Simulation summary

With r2SCAN+rVV10, we obtain for an N atom (in C12H29N3Ta; bonded to C and Ta) of the adsorbed product of the step O-H* + Ta(NtBu)(NEt2)3 → O-Ta(NtBu)(NEt2)2* + HNEt2 on α-Al$_2$O$_3$ (0001) (hydroxylated, bridging OH: 15.3 nm⁻²) (adsorbed at a surface density of 0.73 × 10¹⁴ per cm²) (remark: the product may have lower forms) a N-C bond distance of 1.45 Å, a N-Ta bond distance of 1.80 Å and a vertical position with respect to the top non-H surface atom prior to adsorption of 2.7 Å.